Simulation summary

crystal, system, method, result
gas-phase adduct of Ti(NH2)3I with NH3 preceding protonolysis to Ti(NH2)4 and HI, multiplicity = 1, ωB97X-D3(BJ), length of the Ti–I bond that is cleaved in the reaction 2.69 Å; titanium-iodine bond order from Mayer analysis for the bond that the reaction breaks 0.85; length of the H–N bond that is cleaved in the reaction 1.01 Å; hydrogen-nitrogen bond order from Mayer analysis for the bond that the reaction breaks 0.97; Ti-N internuclear distance for the bond formed in going from reactants to products 2.33 Å; MBO(Ti–N) for the bond formed during the reaction 0.32
gas-phase adduct of Ti(CH3O)I3 with CH3OH preceding protonolysis to Ti(CH3O)2I2 and HI, multiplicity = 1, ωB97X-D3(BJ), length of the Ti–I bond that is cleaved in the reaction 2.62 Å; titanium-iodine bond order from Mayer analysis for the bond that the reaction breaks 0.97; length of the H–O bond that is cleaved in the reaction 0.97 Å; hydrogen-oxygen bond order from Mayer analysis for the bond that the reaction breaks 0.93; Ti-O internuclear distance for the bond formed in going from reactants to products 2.19 Å; MBO(Ti–O) for the bond formed during the reaction 0.33